## ScSeCl (Pmmn)
r2SCAN+rVV10 results
distance to the convex hull: 13 meV atom⁻¹
cohesive energy: 4.94 eV per atom
mass density: 3.58 g/cm³

## PdCs2C2 (P-3m1)
r2SCAN results
distance to the convex hull: 0.0 meV atom⁻¹
cohesive energy: 4.19 eV per atom
mass density: 4.46 g/cm³